formula  symmetry  case  theory  remark  result
Zn3STe2  Cm  +3% biaxial (010) strain at constant perpendicular cell length  GGA-PBE  -  average in-plane normal stress (+ tensile, − compressive) 3.143 GPa
PbSi2Ge3  F222  -  r²SCAN  doubtful: it includes the strain energy of another functional's geometry  energy relative to the ordered C222 structure 2.601 meV/atom
SnGeSTe  R3m  -  LAK  -  calculated bandgap energy 0.56 eV
Fe7PtPd6  P4/mmm  -  EAM (force field)  -  bulk modulus B 179 GPa
HfSi2O6  C222  -  GGA-PBE  -  unit-cell parameter a 5.211 angstrom; lattice parameter b 9.892 angstrom; length of lattice vector c 6.016 angstrom; volumetric mass density 3.541 g/cc; nearest-neighbor distance averaged over all atoms 1.664 angstrom
NaCrN2  I-42d  -0.8% isotropic strain within the (001) plane  GGA-PBE  -  volume per atom 13.4 Å³/atom
LaI2  -  nanosheet, +1.6% equibiaxial in-plane strain  r²SCAN  -  DOS within ~0.2 eV of EF 0.406 states/eV per atom; ΔE vs. the undeformed cell 5.795 meV/atom; average in-plane stress σ2D (+ tensile, − compressive) 1.022 N/m
Ga4P2AsSb  R3m  -  r²SCAN+SOC  -  bulk modulus B 71 GPa
PdAl2Sn2  P-3m1  -  PET-OMat-S (machine-learned potential)  -  bulk modulus B 63 GPa
ordered SnS0.75Se1.25  Cm  -  rev-vdW-DF2  doubtful  electron effective mass 0.31 m0
ordered Sn0.75Ge0.25O2  Cmmm  -  HSE06@PBE  -  calculated bandgap energy 2.30 eV
Bi2TeSe  P3m1  +2.25% biaxial strain in the (0001) plane, other dimensions held  PBE+D3(BJ)  -  nearest-neighbor distance averaged over all atoms 3.044 angstrom; shortest bond length from Bi to its first coordination sphere 2.935 angstrom; longest Bi bond length in the first coordination shell 3.477 angstrom